Simulation summary

According to rVV10, GeBi4Te7 [P-3m1] (-2.4% uniaxial strain along [11-20], other dimensions held) has a strain energy E_s of 4.663 meV/atom and a uniaxial normal stress (compression negative) of -1.837 GPa.
At the PET-OMAD-S (machine-learned potential) level, Cu (copper) [Fm-3m] (+1% uniaxial strain along [001]) shows a strain energy E_s of 0.275 meV/atom and a uniaxial normal stress (compression negative) of 0.785 GPa.
At the r2SCAN+rVV10 level, AlSiTe [R-3m] (+4.5% shear strain between [1-100] and [0001]) shows a strain energy E_s of 2.328 meV/atom and a shear stress component of 0.638 GPa.
At the r2SCAN meta-GGA level, NaCl-type stannous selenide (-4.5% uniaxial strain along [111]) shows a strain energy E_s of 8.787 meV/atom and a uniaxial normal stress (compression negative) of -2.208 GPa.